DFT results

crystal	symmetry	system	functional	remark	metastable transition level above valence band (+4/+3) [eV]	metastable transition level below conduction band (+4/+3) [eV]	metastable transition level above valence band (+3/+2) [eV]	metastable transition level below conduction band (+3/+2) [eV]	metastable transition level above valence band (+2/+1) [eV]	metastable transition level below conduction band (+2/+1) [eV]
monoclinic HfO2	No. 14	Y-S pair (Y(Hf)–S(O))	HSE06	a level of S_O–Y_Hf may be missing	0.52	5.16	2.15	3.54	1.22	4.47